Calculated properties

[RPBE//r2SCAN+rVV10] α-cristobalite SiO2(101) with a single-silanol density of 4.9 nm⁻², reaction O-ZnCl* + H2O → O-Zn(OH)* + HCl (co-reactant's ligand exchange; following O-H* + ZnCl2 → O-ZnCl* + HCl; the grafted Zn is bonded to one O and one OH of the surface), 1.63 nm² supercell (remark: r2SCAN+rVV10 missed its lab check on barriers): activation barrier (from the adsorbed state) = 1.51 eV, transition-state energy (relative to the separated reactants) = 0.94 eV, reverse barrier (from the adsorbed products) = 0.17 eV, overall barrier (largest rise from any state to a later one, desorption included) = 1.51 eV